DFT results

Sr2CrBr6 (P21/c) | r2SCAN+U+rVV10 | effective mass of electrons at an angle of 6° to the crystallographic c axis 8.2 m_0 | me* along b 21 m_0 | electron effective mass at 6° from the normal to the bc plane 21 m_0
alpha-VTeO₄ | r2SCAN+U+rVV10 | effective mass of electrons at an angle of 18° to the crystallographic c axis 1.9 m_0 | electron effective mass at 18° from the normal to the bc plane 4.4 m_0 | me* along b 4.7 m_0
NaSc2UO6 (R3) | r2SCAN+U | electron mass m* in the basal (ab) plane 4.8 m_0 | conduction-band effective mass along c 21 m_0
K4NpPu3S8 (R-3m) | r2SCAN+rVV10 | electron mass m* in the basal (ab) plane 8.0 m_0
TeSe (P1) | r2SCAN+rVV10 | electron effective mass in a direction tilted 27 degrees from the perpendicular to the ab plane 0.10 m_0 | effective electron mass at 35° to the b* axis 0.17 m_0 | me* at 25° from a 0.20 m_0
BeVF₄ (Cmcm) | r2SCAN+U | conduction-band effective mass along c 2.2 m_0 | conduction-band effective mass along a 2.3 m_0 | me* along b 5.1 m_0
Hf₂NiPdSn₂ (Pm) | r2SCAN | electron effective mass at 23° from the normal to the bc plane 0.42 m_0 | me* along b 0.77 m_0 | electron mass 2° off the [101̄] direction 0.79 m_0
Ba₃BiP (P2₁/c) | r2SCAN+rVV10 | electron mass 9° off the [101] direction 0.34 m_0 | electron mass 7° off the [101̄] direction 0.37 m_0 | me* along b 0.59 m_0
Ba₂BN₂F (Pnma) | r2SCAN | me* along b 0.56 m_0 | conduction-band effective mass along c 1.2 m_0 | conduction-band effective mass along a 1.4 m_0
KYb(SO4)2 (P-1) | r2SCAN | me* at 11° from a 21 m_0
GdYO₂(OH)₂ (Pm) | r2SCAN | me* along b 0.53 m_0 | me* at 3° from a 0.68 m_0 | electron effective mass in a direction tilted 3 degrees from the perpendicular to the ab plane 0.78 m_0
LaYNpO6 (P-31c) | r2SCAN | electron mass m* in the basal (ab) plane 27 m_0
FrNaFe₂Cl₈ (C2/m) | r2SCAN+U+rVV10 | electron effective mass at 15° from the normal to the bc plane 49 m_0
SrTa₂V₂O₁₁ (Cm) | r2SCAN | me* along b 0.85 m_0 | me* at 5° from a 1.4 m_0 | electron effective mass in a direction tilted 5 degrees from the perpendicular to the ab plane 3.4 m_0
C₁₉H₁₈O (C2) | r2SCAN+rVV10 | conduction-band effective mass along a 5.5 m_0 | me* along b 8.1 m_0 | out-of-plane (⊥ ab) electron effective mass m* 11 m_0
perovskite CuSeO3 (Pnma) | r2SCAN | me* along b 0.89 m_0 | conduction-band effective mass along c 3.0 m_0 | conduction-band effective mass along a 3.9 m_0